At the DFT-PBEsol level, the Pt-Ni-Cu compound PtNi2Cu3 in R-3m shows a D(E) averaged from about 0.4 eV below to about 0.4 eV above E_F of 1.078 states/eV per atom, a near-E_F spin polarization of -26.30 %, a G_H of 71.20 GPa, a polycrystalline Young's modulus (Hill) of 191.5 GPa, an elastic constant C11 of 324.5 GPa and an elastic constant C12 of 174.5 GPa. At the DFT-r2SCAN level, the (100) face of Fe-Rh-Co compound FeRhCo2 in I-4m2 (thickness t = 7.2 Å) shows an electron work function of 4.46 eV. At the PET-OMat-S (machine-learned potential) level, a neutral Fe vacancy in Hf3Ru4Fe in P4/mmm (32-atom cell, from the pure elements) shows a formation enthalpy of 1.91 eV. At the RS-DDH level, a neutral Mg-on-Zn antisite in Mg3ZnO4 in Imm2 (32-atom cell) shows a theoretical largest E_g near the Fermi energy of 5.687 eV and a theoretical gap between the highest occupied and lowest unoccupied levels of 5.687 eV. According to HSE03, the (001) surface of Y2HfP3 in I4/mmm (16.3 Å film) has a theoretical E_gap of 0.00 eV. According to DFT-r2SCAN, molybdenum aluminum nitride (MoAlN2) in P3m1 has a V/N of 11.1 Å^3/atom. According to DFT-PBEsol, the (11-20) face of potassium vanadium selenide (KVSe2) in P6_3/mmc (thickness t = 8.7 Å) (remark: doubtful: the cells may differ in a second way, such as a distortion that only some of them made, so their differences needn't come from the stated change) has an electron work function of 2.96 eV. At the DFT-r2SCAN level, uranium molybdenum oxide (UMo2O6) in C2/m (remark: doubtful: it includes the strain energy of another functional's geometry) shows a formation energy of -2.59 eV atom⁻¹.